With DFT-PBEsol, we obtain for TiVO4 (Pc) a density of electronic states g(E) within roughly 0.4 eV on either side of the Fermi level of 0.382 states/eV per atom and a highest spin magnetic moment among all atomic sites of 0.921 Bohr magnetons.

With DFT-PBE, we obtain for calcite-type zinc carbonate (-1.5% biaxial strain in the (10-10) plane) a CBM effective mass of 0.67 m_e.

With DFT-PBE, we obtain for orthorhombic Ni2GeSi (Pmc21, orthorhombic) (-0.5% uniaxial strain along [010]) a volume per atom of 13.0 Å^3/atom.

Calculations on rhombohedral Ti2CN (R-3m, rhombohedral) (+4.5% shear strain between [0001] and [11-20]) with optB88-vdW yield a density of electronic states g(E) within roughly 0.2 eV on either side of the Fermi level of 0.339 states/eV per atom and a mean Fermi speed of 5.771 10⁵ m/s.

With DFT-PBE, we obtain for monoclinic TiNi3GeSi3 (Pm, monoclinic) (+4.5% biaxial strain in the (001) plane) a longest Ge–X distance (X = first-shell neighbor) of 2.965 Å and a strain along the (001) plane normal of -5.918 %.

Calculations on Li9Sn4 (P63/mmc) (+1.6% biaxial strain in the (0001) plane) with DFT-PBE yield a strain along the (0001) plane normal of -0.016 %.

Calculations on Rb2CsScF6 (I4/m) with DFT-r2SCAN (remark: doubtful) yield a hole eff. mass (directional harmonic avg.) of 3.570 m_e.

Calculations on hexagonal NiCu (P-6m2, hexagonal) with PET-OMat-S (machine-learned potential) yield a volume per atom of 11.2 Å^3/atom.

With LDA+U, we obtain for tetragonal Sc2Ba2CuO6 (I4/mmm, tetragonal) a density of electronic states g(E) within roughly 0.4 eV on either side of the Fermi level of 0.116 states/eV per atom.

With DFT-PBEsol, we obtain for cubic Al2Ru (Fm-3m, cubic) (remark: without LO-TO splitting) a highest-frequency Γ mode without LO–TO splitting of 327 cm-1.

With DFT (LDA), we obtain for triclinic AlCu (P-1, triclinic) a density of electronic states g(E) within roughly 0.2 eV on either side of the Fermi level of 0.214 states/eV per atom.

Calculations on trigonal Ba2NF (P-3m1, trigonal) with DFT-PBE yield a CBM effective mass of 0.68 m_e.

With DFT (LDA), we obtain for ScZrVMn (Pmmm) (remark: not the ground state) a calculated electronic band gap of 0.00 eV.

With PBE+D3(BJ), we obtain for monoclinic Mg3CdO4 (C2/m, monoclinic) a calculated smallest valence-to-conduction band gap at the same k-point of 2.724 eV.

Calculations on hexagonal SiGe (P63/mmc, hexagonal) with DFT-r2SCAN (remark: doubtful: it includes the strain energy of another functional's geometry) yield an energy per atom referenced to the P3m1 structure of 440.6 meV atom⁻¹.

Calculations on rhombohedral GaBP2 (R3m, rhombohedral) with DFT-r2SCAN yield a CBM effective mass of 0.31 m_e.

Calculations on orthorhombic SbB3N4 (Imm2, orthorhombic) with PET-OMAD-S (machine-learned potential) (remark: doubtful: it includes the strain energy of another functional's geometry) yield an E_form of -0.03 eV/atom.

With DFT-PBEsol, we obtain for orthorhombic hafnium silicate (Cmmm, orthorhombic) a lowest Γ-point phonon frequency excluding acoustic modes (imaginary reported as negative) of 141.8 cm-1 and a mean clamped-ion dielectric constant of 4.319. Measurements on HfSiO4 (phase not stated) find an electronic permittivity of 3.8.

Calculations on Au2H2PCl (Pm) with PBE+D3(BJ) yield a volume per atom of 18.3 Å^3/atom.

With vdW-DF-cx, we obtain for K2NiF4-type dicalcium silicate (I4/mmm, tetragonal) a hole eff. mass (directional harmonic avg.) of 1.150 m_e.

Calculations on HfSSe (P2/m) (+1.5% biaxial strain in the (100) plane) with PBE+D3(BJ) yield a lowest Γ-point phonon frequency excluding acoustic modes (imaginary reported as negative) of 55.63 cm-1.

With DFT-PBEsol, we obtain for hexagonal cadmium sulfide (P63/mmc, hexagonal) (+1% uniaxial strain along [11-20]) (remark: doubtful) a mean clamped-ion dielectric constant of 9.912 and a zero-frequency electronic refractive index (directional average) of 3.148. As measured, unstrained CdS (P63mc) has an electronic permittivity of 5.26. As measured, unstrained CdS (wurtzite, P63mc) has a refractive index of 2.529.

Calculations on tetragonal GaAlSb2 (P-4m2, tetragonal) (at 4 GPa) with revPBE+D3(BJ) yield a volume per atom of 26.7 Å^3/atom.

With DFT-PBEsol, we obtain for monoclinic Mg2GeSiN4 (Pc, monoclinic) (at 5 GPa) a volume per atom of 10.9 Å^3/atom.